| Compound | Symmetry | Functional | Remark | ΔE_f [eV atom⁻¹] |
|---|---|---|---|---|
| Rb2SO2F4 | No. 139 | MS-PBEl | - | -1.85 |
| AuCuGa2Te3Se | No. 8 | DFT-HSE06 | - | -0.39 |
| Zr2N | No. 164 | SCAN | doubtful: it includes the strain energy of another functional's geometry | -1.39 |
| BaRhSbO6 | No. 149 | DFT-HSE06 | - | -1.50 |
| Li5TaO5 | C2/m | DFT-PBEsol | - | -2.39 |
| Sr3CaS3O | P4/mmm | rSCAN | - | -2.41 |
| CuAgHgSnSe4 | No. 82 | PET-MAD-S 1.6 (machine-learned potential) | - | -0.31 |
| CsAuHgTe2 | No. 67 | DFT-HSE06 | - | -0.58 |
| AuIn3As2Te2 | No. 115 | DFT-r2SCAN | - | -0.33 |
| Sn2HfSiS2Se6 | No. 8 | rev-vdW-DF2 | doubtful: it includes the strain energy of another functional's geometry | -0.58 |
| TiTa2Nb3 | No. 123 | r2SCAN+SOC | - | 0.04 |
| AgSnBi | No. 216 | PET-OMAD-S (machine-learned potential) | - | 0.04 |
| W2TaSi6 | No. 69 | DFT-HSE06 | doubtful: it includes the strain energy of another functional's geometry | -0.38 |
| HgPbF6 | No. 148 | PBEsol+D3 | - | -1.82 |
| In2BP3 | No. 119 | PET-OMAD-S (machine-learned potential) | - | 0.04 |
| Li2CaCl2Br2 | No. 65 | PET-MAD-S 1.6 (machine-learned potential) | - | -2.18 |